{"compound": "a regular O atom near the interface of SiO2 on Si(110)", "system": "0.7 Å into the amorphous SiO2 from interface 1, total charge +1, reaction: H in a bond of the channel → H on the interface's O", "method": "HSE06", "remark": "one path at one site in one model; not checked against measurements", "back-reaction barrier, Eb,rev [eV]": 1.48}
{"compound": "a Si dangling bond (backed by two Si and one Ge) near the interface of HfO2/SiO2 on Si0.5Ge0.5(001) strained to Si", "system": "0.5 Å into the Si0.5Ge0.5 from interface 1, the upper (001) face of Si0.5Ge0.5 against SiO2, total charge 0, reaction: Si-H → bare Si + H in a nearby bond", "method": "r²SCAN", "remark": "one path at one site in one model; the products have a lower arrangement; the same calculation in HSE06 missed its lab check", "back-reaction barrier, Eb,rev [eV]": 0.63, "reaction energy, ΔE [eV]": 1.80}
{"compound": "bare ZrO2(-111) (monoclinic)", "system": "reaction Zr(NMe2)4 → Zr(NMe2)3* + NMe2* (dissociative adsorption), 1.33 nm² cell", "method": "HSE06-D3(BJ)//r2SCAN+rVV10", "remark": "r2SCAN+rVV10 missed its lab check on barriers; a higher saddle may lie on the way; a lower path may exist; other bonds change too; the saddle covers only a later part of the step; the saddle covers only part of the step", "energy barrier in the reverse direction [eV]": 0.38}
{"compound": "Ge dangling bond back-bonded to three Si atoms near the SiO2/relaxed Si0.75Ge0.25(001) interface", "system": "0.5 Å into the Si0.75Ge0.25 from interface 2, total charge +1, reaction: Ge-H → bare Ge + H in a nearby bond", "method": "r²SCAN", "remark": "one path at one site in one model; the products have a lower arrangement; the same calculation in HSE06 missed its lab check", "back-reaction barrier, Eb,rev [eV]": 0.53}
{"compound": "hydrogen-terminated silicon (110) with one Si-H bond per top-layer atom", "system": "etch step (*Si)SiH3 + *Si-H → *Si-*Si + SiH4(g) (SiH4 leaving, with a neighbour's H; once the site has reacted with 2 H2), 1.25 nm² cell", "method": "rev-vdW-DF2//r2SCAN+rVV10", "remark": "r2SCAN+rVV10 missed its lab check on barriers; a higher saddle may lie on the way; may include the relief of strain in an etched pit; the saddle covers only part of the step", "activation energy of the reverse reaction starting from the adsorbed products [eV]": 1.51}
{"compound": "a-SiO2 surface, OH coverage 4.1 nm⁻²", "system": "etch step (*O)2Si(OH)2 + H2O(g) + H2O(g) → (*O)Si(OH)3 + *OH + H2O(g) (H2O breaking the Si-O back bond, with a second H2O as the proton's relay), at a site where one Si atom starts bonded to O at 1.60, O at 1.63, O at 1.64, O at 1.64 Å, 1.45 nm² cell", "method": "ωB97M-V//r2SCAN+rVV10", "remark": "r2SCAN+rVV10 missed its lab check on barriers; a higher saddle may lie on the way; one patch of a glass that a learned potential made; one site of one small amorphous model; the surface is metastable, as it has a lower form", "activation energy of the reverse reaction, measured from the adsorbed products [eV]": 0.85}
{"compound": "Ga dangling bond back-bonded to three As atoms near the Al2O3/In0.5Ga0.5As(110) interface", "system": "1.2 Å into the In0.5Ga0.5As from interface 1, the upper (110) face of In0.5Ga0.5As against Al2O3, total charge +1, reaction: Ga-H + H on an anion → bare Ga + H2", "method": "HISS", "remark": "one path at one site in one model; an end point may not be fully relaxed; the products have a lower arrangement; not checked against measurements", "back-reaction barrier, Eb,rev [eV]": 0.31, "reaction energy, ΔE [eV]": 1.12}
{"compound": "clean Ge(001)-(2×1) surface", "system": "reaction SnCl2(g) → SnCl2* (addition to dangling bonds; the Sn atom bridges the two sites) at neighbouring atoms of two dimers in one row (bare Ge and bare Ge), 2.56 nm² cell", "method": "r2SCAN+rVV10", "remark": "this method missed its lab check on barriers; a barrierless path may exist; a lower path may exist; other bonds change too; the saddle may be that of another motion", "reverse barrier height Eb,rev [eV]": 0.51}
{"compound": "clean (-111) facet of monoclinic HfO2", "system": "reaction HfCp(NMe2)3 → Hf(C5H5)(NMe2)2* + NMe2* (dissociative adsorption), 1.31 nm² cell", "method": "r2SCAN+rVV10", "remark": "this method missed its lab check on barriers; a higher saddle may lie on the way; the saddle covers only a later part of the step; the saddle covers only part of the step; the saddle may be that of another motion", "reverse barrier height Eb,rev [eV]": 0.91}
{"compound": "bare InP(110)", "system": "etch step SF6(g) → 2 F (each on 1 In) + SF4 (near the surface, with no covalent bond to it) (SF6 breaking its S-F bond), 1.47 nm² cell", "method": "RPBE//r2SCAN+rVV10", "remark": "not checked against measurements; a spin crossing wasn't calculated; its electronic state is in doubt", "transition-state energy relative to the final state, ETS − EFS [eV]": 1.47}
{"compound": "otherwise H-terminated 4H-SiC(11-20)", "system": "reaction AlCl3(g) → AlCl2* + Cl* (dissociative adsorption; AlCl2 goes to the C atom and Cl to the Si atom) at two bonded surface atoms (bare Si and bare C), 1.07 nm² cell", "method": "HSE06-D3(BJ)//r2SCAN+rVV10", "remark": "r2SCAN+rVV10 missed its lab check on barriers; a higher saddle may lie on the way; the saddle covers only a later part of the step; the saddle covers only part of the step", "energy barrier in the reverse direction [eV]": 0.07}
{"compound": "near-interface C adatom dangling bond over second-layer C, 3 × Si back bonds, nitrided SiO2 on polar 4H-SiC", "system": "0.5 Å into the amorphous SiO2 from interface 1, the Si face, (0001), of 4H-SiC against nitrided SiO2, total charge +1, reaction: C-H → bare C + H in a nearby bond", "method": "HISS", "remark": "one path at one site in one model; a route with other bond changes is lower; the bonds that change differ from those named; an end point may not be fully relaxed; more than one step, with one saddle converged; the path dips below its end; the same calculation in HSE06 missed its lab check", "back-reaction barrier, Eb,rev [eV]": 0.58}